[HSE06 hybrid DFT] AlB2-type hafnium diboride, point defect Zr_Hf, substituted fraction x = 1/8: density of states within about 0.4 eV of the Fermi level = 0.087 states/eV per atom
[vdW-DF-cx] (001) indium tantalate surface (space group #12), thickness t = 6.6 Å: ionization potential = 8.09 eV
[PBEsol+D3] Sn3TeSe8 (space group #166): density of states within about 0.4 eV of the Fermi level = 0.168 states/eV per atom
[r2SCAN meta-GGA] MgRbBO3 (space group #198), point defect V_Mg^0, simulation box of 24 atoms: calculated widest gap near the Fermi level = 4.604 eV, calculated gap between filled and empty levels = 0.000 eV